First-principles data

r2SCAN predicts that a (100)-oriented surface of Sc3Rh5B2 [P4/mbm, tetragonal] (ScRh termination above Rh) has an electron work function of 3.27 eV.
r²SCAN+rVV10 with HSE06 band edges predicts that an As antisite on the In site in CuAu-I InAlAs2 (remark: further charges may be stable) has a 300 K emission peak width (FWHM) for capture of a CBM electron by the +1 charge state of 0.24 eV.
r2SCAN predicts that a (110)-oriented surface of Li2EuGeS4 [I-42m, tetragonal] (a half layer of Li termination above S) has a surface energy of 0.58 J m⁻².
r2SCAN gives a (10-12)-oriented surface of BaAl(BO3)F2 [P-62c, hexagonal] (F (out of OF) termination above O (out of OF) and F) an occupied surface-state level above the bulk VBM of 1.64 eV, an energy separation of unfilled surface states below the conduction-band bottom of 0.80 eV and a mean of the two principal surface stresses (tension positive) of 0.0 N/m.